DFT results

When ZnYAlSeTe3 (P1) is calculated with DFT-PBEsol, the volume is 30 Å3/atom.
When Ru3Ni3Ge2Si2 (Cm, monoclinic) (-0.5% biaxial strain in the (010) plane) is calculated with DFT-HSE06, the volume is 14 Å3/atom.
We ran SevenNet-0 (machine-learned potential) on Ca2LaBiO6 (C2/m, monoclinic) and found that its volume is 16 Å3/atom.
When YO3 (Cmcm, orthorhombic) is calculated with MACE-MPA-0 (machine-learned potential), the volume is 12 Å3/atom.
When Ba2AgB2S6 (C2/m, monoclinic) is calculated with DFT-PBEsol, the volume is 22 Å3/atom.
When CuAl2S3I (Cm, monoclinic) is calculated with DFT-HSE06, the volume is 23 Å3/atom.
We ran DFT-HSE06 on TlYbF3 (Pm-3m) (remark: doubtful: two programs disagree under PBEsol) and found that its volume is 17 Å3/atom.
When Ba6Zn2HgIn3 (Immm, orthorhombic) is calculated with DFT-PBEsol, the volume is 35 Å3/atom.